Computed values

[DFT (r2SCAN)] triclinic Gd2Mo4O15 (P-1): elastic constant (C24) = 2.4 GPa, elastic constant (C25) = -0.8 GPa, elastic constant (C26) = -7.9 GPa, elastic constant (C34) = 1.9 GPa, elastic constant (C35) = -4.0 GPa, elastic constant (C36) = -1.2 GPa
[DFT (r2SCAN)] hexagonal Ca2RhGa3 (P63/mmc): elastic constant (C11) = 125 GPa, elastic constant (C12) = 41.0 GPa, elastic constant (C13) = 47.7 GPa, elastic constant (C33) = 182 GPa, elastic constant (C44) = 58.6 GPa
[r2SCAN+U] rhombohedral Mg2MnSnO6 (R3): elastic constant (C15) = -5.0 GPa
[r2SCAN+rVV10] orthorhombic BaCaMnS3 (Cmcm) (remark: elastically unstable): elastic constant (C44) = -3.1 GPa, elastic constant (C55) = 33.6 GPa, elastic constant (C66) = 39.2 GPa
[DFT (r2SCAN)] orthorhombic silver gallium disulfide (AgGaS2) (Pna21): elastic constant (C11) = 90.3 GPa, elastic constant (C12) = 54.4 GPa, elastic constant (C13) = 48.0 GPa, elastic constant (C22) = 96.2 GPa, elastic constant (C23) = 50.6 GPa, elastic constant (C33) = 117 GPa
[DFT (r2SCAN)] orthorhombic Nb2Zn2Al (Cmmm) (remark: elastically unstable): elastic constant (C44) = -17.9 GPa, elastic constant (C55) = 106 GPa, elastic constant (C66) = 102 GPa
[r2SCAN+U] triclinic CaCr2(P2O7)2 (P1): elastic constant (C11) = 138 GPa, elastic constant (C12) = 72.1 GPa, elastic constant (C13) = 41.7 GPa, elastic constant (C22) = 215 GPa, elastic constant (C23) = 32.1 GPa, elastic constant (C33) = 205 GPa
[r2SCAN+rVV10] monoclinic VTe3 (P21/c): elastic constant (C46) = -13.3 GPa
[DFT (r2SCAN)] tetragonal Y4Sn2C (I4/mmm): elastic constant (C11) = 162 GPa, elastic constant (C12) = 23.0 GPa, elastic constant (C13) = 31.5 GPa, elastic constant (C33) = 152 GPa, elastic constant (C44) = 32.6 GPa, elastic constant (C66) = 52.4 GPa
[r2SCAN+U+rVV10] triclinic C4H20MnN4O18V6 (P-1): elastic constant (C11) = 66.8 GPa, elastic constant (C12) = 18.0 GPa, elastic constant (C13) = 30.4 GPa, elastic constant (C22) = 43.9 GPa, elastic constant (C23) = 20.4 GPa, elastic constant (C33) = 86.2 GPa
[DFT (r2SCAN)] monoclinic Zr3Ni2Rh2As4 (Pm): elastic constant (C46) = 2.1 GPa
[DFT (r2SCAN)] cubic Au2TiAl (Fm-3m): elastic constant (C11) = 163 GPa, elastic constant (C12) = 153 GPa, elastic constant (C44) = 64.0 GPa